Simulation summary

Compound & Space group & Case & observed & Functional & Remark & Result \\
\hline
ScGaAl2N4 & P3m1 & +0.5% uniaxial strain along [0001] & - & HSE06 & - & calculated band gap 4.08 eV \\
Cu2 Ga3 Ni1 Zr3 & P$\bar{6}$2m, No. 189 & - & - & PBEsol+DMFT & - & largest local d moment surviving at long times in the paramagnet 0.010 Bohr magnetons; highest instantaneous on-site magnetic moment of the d electrons 1.010 Bohr magnetons; quasiparticle mass enhancement factor m*/m$_b$ 1.017 \\
VW2C2N & Amm2 & on the lattice of NbW2C2N & - & PBEsol+DMFT & - & calculated band gap 0.00 eV \\
MgNb2Ru3 & P4/mmm & - & - & HSE06 & - & volume 15.5 Å3/atom \\
As1 Ga2 In1 N2 & Imm2, No. 44 & -1.5% equibiaxial strain in (001) & - & r²SCAN & - & wavenumber of the lowest-lying optical phonon at the Brillouin zone centre (negative if imaginary) 66.33 cm⁻¹ \\
Al1 O1 Sc3 & Pmmm, No. 47 & with the lattice vectors of Sc$_3$InO & - & PBEsol & - & calculated band gap 0.00 eV \\
AgGa4AlS8 & P-42m & - & - & SevenNet-l3i5+D3(BJ) (machine-learned potential) & - & G$_{VRH}$ 21.31 GPa; Young's modulus (Voigt–Reuss–Hill average) 54.71 GPa; elastic stiffness coefficient c$_{11}$ 67.00 GPa; elastic stiffness coefficient c$_{12}$ 43.19 GPa; elastic stiffness coefficient c$_{13}$ 29.15 GPa; elastic stiffness coefficient c$_{33}$ 51.29 GPa \\
N4 Nb1 Zr3 & Pmmm, No. 47 & - & - & r²SCAN & - & DOS near E$_F$ (about ±0.2 eV) 0.354 states/eV per atom \\
Zn2InHgAl2 & P4mm & - & - & optPBE-vdW & - & mixing energy relative to ZnInAl and ZnHgAl in the P4/nmm structure 0.446 meV/atom \\
Cu1 Ga2 Li1 S3 Se1 & Cm, No. 8 & - & - & r²SCAN & - & formation energy -0.91 eV atom⁻¹ \\
Al1 In1 P2 & P$\bar{4}$m2, No. 115 & pressurized to 2 GPa & Al0.5In0.5P (alloy, F-43m): smallest direct gap = 2.61 eV (film, 6e+17 carriers per cm³, p-type cladding layer in laser structure, photoreflectance) & DD-r2SCANH & - & calculated band gap 2.32 eV \\
Au4 W1 & R$\bar{3}$m, No. 166 & - & - & optB88-vdW & - & DOS near E$_F$ (about ±0.2 eV) 0.535 states/eV per atom \\
Hf1 Nb3 Sn2 & Amm2, No. 38 & - & - & TM & - & DOS near E$_F$ (about ±0.4 eV) 0.694 states/eV per atom; mixing energy relative to Nb$_2$Sn and Hf$_2$Sn in the I4/mmm structure 17.64 meV/atom \\
BeLiVO4 & I-4 & +1.5% biaxial strain in the (100) plane & - & r²SCAN & - & lattice constant c 7.744 Å; mass density 2.770 g cm⁻³; mean nearest-neighbour distance 1.702 Å; minimum distance from Li to its nearest neighbors 2.049 Å; distance from Li to its farthest first-shell neighbor 2.057 Å; strain along the (100) plane normal -1.046 % \\
MgGePN & I212121 & - & - & HLE17 & - & CBM effective mass 0.19 m₀ \\
Li2H4O2BrI & Pmm2 & - & - & DD-RSH-CAM & - & calculated band gap 6.49 eV \\
Al1 Ga1 P1 Sb1 & Pmm2, No. 25 & biaxially strained by +3% in the (010) plane, cell otherwise fixed & - & PBEsol & - & strain energy 19.80 meV/atom; avg. in-plane stress (+ = tension) 4.141 GPa \\
As4 Bi2 Ga3 In3 & P3m1, No. 156 & - & - & PET-MAD-S 1.6 (machine-learned potential) & - & volume 28.6 Å3/atom \\
Bi1 La1 O6 Sr2 & R$\bar{3}$, No. 148 & - & - & HISS & doubtful & hole effective mass (harmonic mean over directions) 0.947 m₀ \\
C2 Hf3 N2 Ti1 & Cmmm, No. 65 & - & - & mBEEF & doubtful: it includes the strain energy of another functional's geometry & formation energy -1.46 eV atom⁻¹ \\
S2 Sn1 Zn1 & P3m1, No. 156 & - & - & PET-MAD-S 1.6 (machine-learned potential) & - & wavenumber of the lowest-lying optical phonon at the Brillouin zone centre (negative if imaginary) 50.97 cm⁻¹ \\
Ag2 Pb1 Si1 Te4 & I$\bar{4}$2m, No. 121 & with the lattice vectors of Ag$_2$CdSiTe$_4$ & - & PBEsol & - & wavenumber of the lowest-lying optical phonon at the Brillouin zone centre (negative if imaginary) -34.87 cm⁻¹ \\
Al2 Ba1 La1 O6 & Fm$\bar{3}$m, No. 225 & - & - & PBEsol & - & VRH Poisson's ratio 0.306; polycrystalline longitudinal sound velocity 6.669 km s⁻¹; S-wave velocity of the polycrystalline material 3.524 km s⁻¹; elastic Debye temperature θ$_D$ 523.8 K \\
Sn3Se2I2 & C2/m & - & - & r2SCAN+rVV10 & - & hole effective mass (harmonic mean over directions) 0.249 m₀ \\